freestanding (110)-oriented cubic Fm-3m HfO2 thin film with a thickness of 5 cation layers, no adsorbates, symmetry imposed by r2SCAN+rVV10 (remark: not checked against measurements; keeps its phase only while its symmetry is held) → surface stress along the cell's 5.04 Å edge (positive if tensile) -1.99 N/m, surface stress perpendicular to the cell's 5.04 Å edge (positive if tensile) 6.73 N/m, magnitude of the shear surface stress along the cell's 5.04 Å edge 0.02 N/m